Computed values

GGA-PBEsol run on Ba2In2O5 (C2/m) finished: mean electron effective mass = 0.29 m_e
r²SCAN run on ScSeF (P63/mmc) finished: density = 4.967 g/cm³, mean distance to the nearest neighbour = 2.420 Å, lattice constant a = 3.760 Å, lattice constant c = 7.806 Å, mean distance from the Sc site to its 3 nearest neighbours = 2.171 Å
HSE06 run on Sr2IrNiO6 (Fm-3m) finished: density = 7.154 g/cm³, mean distance to the nearest neighbour = 2.091 Å, lattice constant a = 7.856 Å, mean distance from Sr to its 12 nearest neighbours = 2.778 Å
HSE06 run on BaAlSiF (P4/nmm) finished: shear modulus (Hill average) = 29.12 GPa, Young's modulus (Hill average) = 73.86 GPa, elastic constant C11 = 95.56 GPa, elastic constant C12 = 39.32 GPa, elastic constant C13 = 34.61 GPa, elastic constant C33 = 74.51 GPa
r²SCAN run on TiMoGe (titanium molybdenum germanide) (P4/nmm) finished: volume = 15 Å³/atom
MS-B86bl run on Rb6OPo2 (P-3m1) finished: formation energy = -0.9 eV/atom
HSE06 run on Mg-Sm-Y compound MgSm2Y (P4mm) finished: transverse speed of sound in a polycrystal = 1.830 km/s, elastic Debye temperature = 179.1 K
DD-PBE0 run on La4N2S3 (C2/c), ε_[010] = -1.5%, uniaxial finished: computed smallest direct gap = 2.826 eV
GGA-PBEsol run on BeCd3SeTe3 (P3m1) finished: bulk modulus = 46 GPa
r2SCAN+SOC run on ScRh2Ge2 (scandium rhodium germanide) (I4/mmm) finished: density of states within about 0.4 eV of the Fermi level = 0.465 states/eV per atom
GGA-PBEsol run on ordered In0.5Ga0.5Se (C2/c), lattice parameters set to InGaS2 values finished: density of states within about 0.2 eV of the Fermi level = 0.072 states/eV per atom
r2SCAN+D3(BJ)-ATM run on In2Ga3P4Sb (R3m), (0001)-plane biaxial strain: +1.6%, cell clamped out of plane finished: energy relative to the unstrained cell = 6.382 meV/atom, mean in-plane stress, positive in tension = 2.585 GPa
HISS run on LiGaSe2 (lithium gallium selenide) (P-4m2) (remark: doubtful) finished: hole mass (harmonic mean over directions) = 0.513 m_e
r2SCAN+D3(BJ) run on NaAuF4 (sodium gold fluoride) (I4/mcm) finished: computed smallest direct gap = 2.574 eV
PET-OMat-S (machine-learned potential) run on CsRb3AuBr3 (cesium rubidium gold bromide) (Amm2) finished: shear modulus (Hill average) = 5.50 GPa, Young's modulus (Hill average) = 14.08 GPa, highest zone-centre vibration of the computed cell = 81.71 cm⁻¹, energy of mixing from Cs4AuBr3 and Rb4AuBr3 in the Cmmm structure = 2.957 meV/atom, Poisson's ratio (Hill average) = 0.279, longitudinal speed of sound in a polycrystal = 2.182 km/s
PET-OMAD-S (machine-learned potential) run on Ge3HfO8 (P2/m) finished: volume = 10 Å³/atom
GGA-PBEsol run on Ga5P4Sb (I-4) finished: volume = 22 Å³/atom
MACE-MPA-0 (machine-learned potential) run on Mo-Ru-Ni compound MoRu2Ni (P4/mmm) finished: elastic constant C44 = 152.4 GPa, Poisson's ratio (Hill average) = 0.307, longitudinal speed of sound in a polycrystal = 6.465 km/s, transverse speed of sound in a polycrystal = 3.414 km/s, elastic Debye temperature = 477.3 K
HSE12 run on Ni-Cu-Sn compound NiCu2Sn2 (P-6m2) finished: volume = 16 Å³/atom
PBEsol+D3(BJ) run on BaZnO2 (barium zinc oxide) (P3121) finished: mean electronic relative permittivity = 4.245, long-wavelength refractive index (mean over directions) = 2.060, birefringence (extraordinary less ordinary index) = 0.014
PET-OMat-S (machine-learned potential) run on LaYIn2S6 (lanthanum yttrium indium sulfide) (Pmn21) finished: volume = 23 Å³/atom
PET-OMat-S (machine-learned potential) run on Mg2Hf2AsP3 (Pm) finished: bulk modulus = 86 GPa
GGA-PBEsol run on LuNbS2O2 (C2) finished: formation energy = -2.1 eV/atom
PBEsol+SOC run on BaSrCaFeO5 (Imm2), at a pressure of 8 GPa (remark: doubtful) finished: net magnetic moment = 0.3 μB/atom
r²SCAN run on LiCaCoH6 (lithium calcium cobalt hydride) (F-43m), (110)-plane biaxial strain: +2%, cell clamped out of plane finished: mean distance to the nearest neighbour = 1.718 Å, shortest distance from Ca to its first shell of neighbours = 2.396 Å, longest distance from Ca to its first shell of neighbours = 2.440 Å
PET-MAD-S 1.6 (machine-learned potential) run on Al7P2Bi3Sb2 (R3m) finished: shear modulus (Hill average) = 29.65 GPa, Young's modulus (Hill average) = 75.04 GPa, elastic constant C11 = 93.96 GPa, elastic constant C12 = 32.59 GPa, elastic constant C13 = 29.08 GPa, elastic constant C33 = 111.6 GPa
B3LYP run on GaBN2 (P-4m2) finished: highest zone-centre vibration of the computed cell = 944.3 cm⁻¹
optB88-vdW run on VPbO2 (vanadium lead oxide) (R-3m), +2% [11-20] uniaxial strain, lateral dimensions fixed finished: density of states within about 0.2 eV of the Fermi level = 0.935 states/eV per atom, mean Fermi velocity = 2.212 10⁵ m/s, spin polarisation near the Fermi level = 90.46 %, largest spin moment on one atom = 1.684 μB
PBEsol+DMFT run on ferroelectric LiNbO3, +2% (0001) biaxial strain finished: largest lasting moment of a d shell in the paramagnet = 0.000 μB, largest instantaneous moment of a d shell = 1.359 μB
r²SCAN run on MgHgIn2F10 (magnesium mercury indium fluoride) (P-1) (remark: without LO-TO splitting) finished: highest zone-center phonon frequency = 593 cm-1
GGA-PBEsol run on GeSiS2Se2 (C2) finished: computed band gap = 1.6 eV
MACE-MPA-0+D3(BJ) (machine-learned potential) run on CdZn4Se4Te (Imm2) finished: volume = 25 Å³/atom